First-principles data

r2SCAN+rVV10 predicts that a rutile-type TiO2–ZrO2 superlattice with (100) interfaces (5/1 cation-layer stacking, stress-free, P2 symmetry, ideal rutile axes) (remark: not checked against measurements; the rutile cell can't hold a distortion that may lower it) has a cell length a of 4.632 Å, a b lattice parameter of 4.620 Å, a lattice parameter c of 3.014 Å, a V_f.u. of 32.25 Å³ and a maximum angular distortion of the unit cell from 90° of 0.1 deg.
rev-vdW-DF2//r2SCAN+rVV10 predicts that the etch step (*Si)2SiF2 + HF(g) + HF(g) → (*Si)SiF3 + *SiH + HF(g) (HF breaking the Si-Si back bond, with a second HF as the proton's relay; once the site has reacted with 1 HF) on Si(111) with one H on each top Si atom (A = 1.15 nm² per surface cell) (remark: r2SCAN+rVV10 missed its lab check on barriers) has an activation energy E_a, referenced to the adsorbed state of 1.42 eV, a transition state energy with respect to the separated reactants of 0.75 eV and an E_TS − E_products(ads) of 2.03 eV.
scalar-relativistic PBE0 gives the isolated neutral Sn–Bi diatomic system (lowest electronic state found, head-on collision, vs. center-of-mass energy) (remark: not checked against measurements; lacks spin-orbit coupling, which matters here) a minimum approach distance at an energy of 1 eV of 2.099 Å, a minimum approach distance at an energy of 3 eV of 2.003 Å, a minimum approach distance at an energy of 10 eV of 1.812 Å, a minimum approach distance at an energy of 30 eV of 1.577 Å and a minimum approach distance at an energy of 100 eV of 1.294 Å.
PBE0-D3(BJ) gives the gas-phase reaction ZnMe2(PMe3) → ZnMe2 + PMe3 an initial-state Zn-P bond length for the ligand that is lost of 2.676 Å, a total bond order to the leaving ligand (Wiberg-Mayer analysis) of 0.12, a relaxed stretching force constant of the bond being broken of 18 N/m, a net charge on the dissociating ligand in the undissociated reactant from Bader analysis of 0.12 e and an electronic dissociation energy to unrelaxed fragments of 53 kJ/mol.
r2SCAN ΔSCF on r2SCAN+rVV10 geometries gives a Ru atom (in C5H5Ru; bonded to 5 C, and to 2 N of the surface) of the adsorbed product of the step N-H* + RuCp2 → N-Ru(C5H5)* + CpH on β-Si3N4(0001) (6.0 NH2/nm², 6.0 NH/nm²) (surface concentration Γ = 0.67 nm⁻²) (remark: not checked against measurements; the product may have lower forms; less sure for a transition metal in a compound) a core-level Ru 3d5/2 binding-energy shift (relative to Ru bonded to 10 C in gaseous RuCp2) of -1.42 eV, an initial-state part of the Ru 3d5/2 shift (relative to Ru bonded to 10 C in gaseous RuCp2) of -0.46 eV and a final-state (screening) part of the Ru 3d5/2 shift (relative to Ru bonded to 10 C in gaseous RuCp2) of -0.96 eV.
PBE0-D3(BJ) predicts that the gas-phase reaction Rh(MeCp)(chd) → Rh(cyclo[CH2CHCHCHCHCH]) + cyclo[C(CH3)CHCH2CHCH] (chd: 1,3-cyclohexadiene) (remark: the same calculation in ωB97M-V missed its lab check on main-group barriers; the saddle lies below the separated products) has an enthalpy of activation at 298 K for a single step of 288.5 kJ/mol and an activation entropy at 298 K and 1 bar (one step) of 2 J/(mol K).
HSE06-D3//r2SCAN+rVV10 gives Si(OEt)4 adsorbed on chlorinated monoclinic HfO2(-111), with 2.3 terminal Cl and 6.9 bridging Cl per nm² (0.76 intact molecules per nm²) (remark: not checked against measurements) a ΔE_ads (negative means binding) of -0.88 eV.
PBEsol predicts that wz-Al0.75Sc0.25N with a cation-site La concentration of 16.7% ((0001) growth plane, -3% biaxial strain, one quasi-random Al28Sc12La8N48 simulation cell, free of domain walls) (remark: not checked against measurements) has a piezoelectric stress coefficient e33 of 1.25 C/m2, a piezoelectric stress coefficient e31 of -0.87 C/m2, a piezoelectric stress coefficient e15 of -0.91 C/m2 and an e31,f of -1.43 C/m2.